At the rev-vdW-DF2 level, Hf2GeN (P63/mmc, no. 194) shows a DOS within ~0.2 eV of EF of 0.352 states/eV per atom. According to DFT (LDA), V4CN3 (P2/m) has a DOS within ~0.2 eV of EF of 0.553 states/eV per atom. At the DFT-PBEsol level, Al4NSb3 (I-42m, no. 121) shows a DOS within ~0.2 eV of EF of 0.090 states/eV per atom. According to DFT-HSE06, Ba2AuIn3 (Cm, no. 8) (-3% (001) biaxial strain) has a DOS within ~0.2 eV of EF of 0.575 states/eV per atom, a strain energy of 14.14 meV/atom and an average in-plane stress (tensile positive) of -2.428 GPa.